compound	space group	system	method	distance from P to its nearest atom (in the bulk, charge +1) [Å]	Löwdin charge of P (in the bulk, charge +1) [e]
hexagonal SiC	No. 186	P_C at the C core of the basal-plane 90° Shockley partial dislocation, 4H polytype, Burgers vector 1/3⟨1-100⟩, line along ⟨11-20⟩, glide plane (0001), core structure: glide set, with the double-period reconstruction, one defect per 12.3 Å of line	r²SCAN	2.15	-0.11